## SrCaAu2As2 [P63/mmc]
r2SCAN results
formation enthalpy: -1.02 eV atom⁻¹

## SrFe₂O₅ [C2/c]
r2SCAN+U results
formation enthalpy: -1.79 eV atom⁻¹

## YV₆W [P1̄]
r2SCAN results
formation enthalpy: 0.02 eV atom⁻¹

## Sc6Zr3Ru4Cd2Zn3 [P-3m1]
r2SCAN+rVV10 results
formation enthalpy: -0.50 eV atom⁻¹